First-principles data

* bare Pt(111) surface, one impact of a neutral 14.3 eV Xe atom, impact at 45° to the surface normal on a slab at 0 K, incoming line at perpendicular distances of 1.61 and 0.84 Å from two uppermost Pt atoms, depth positive below the highest host atom and negative above: r2SCAN molecular dynamics (remark: one trajectory, not a mean) kinetic energy of the slab (at 323.4 fs) 2.21 eV
* initially clean buckled-dimer Si(100)-p(2×2) with 10.2 Cl atoms added per nm², one impact of a neutral 25 eV Ar atom, incident along the normal, on a line that passes 1.55 Å from Cl 0.7 Å below the top and 1.81 Å from Cl 1.9 Å below the top, slab at 0 K, depths below the host's highest atom, negative above it: r2SCAN molecular dynamics (remark: one trajectory, not a mean) kinetic energy of the slab (at 1.2 fs) 0.00 eV, kinetic energy of the slab (at 7.1 fs) 0.00 eV, kinetic energy of the slab (at 13 fs) 0.01 eV, kinetic energy of the slab (at 19.1 fs) 0.18 eV, kinetic energy of the slab (at 25.7 fs) 1.64 eV, kinetic energy of the slab (at 32.9 fs) 4.16 eV
* bare W(100) surface, one impact of a neutral 15 eV He atom, target at 0 K, bombarded at normal incidence, line of incidence 0.70 Å from W in the surface plane and 1.64 Å from W 1.5 Å beneath it, depth zero at the highest host atom, negative on the vacuum side: r2SCAN molecular dynamics (remark: one trajectory, not a mean) kinetic energy of the slab (at 92.4 fs) 0.24 eV